Calculated properties

When oxygen incorporated on the tellurium sublattice (OTe) in Bi3SbTe6 in No. 166 (ordered alloy, 6c Wyckoff site, 3-fold Bi coordination, average bond length 3.07 Å, defect-favouring growth limit, μ_O = -2.2 eV and μ_Te = 0 eV referenced to the pure elements) is calculated with r2SCAN+rVV10 with HSE06 band edges (remark: a lower state may be missing; not checked against measurements), the formation energy in the 0 charge state with the Fermi level at the valence band maximum is 1.58 eV and the defect formation energy at mid-gap is 1.58 eV.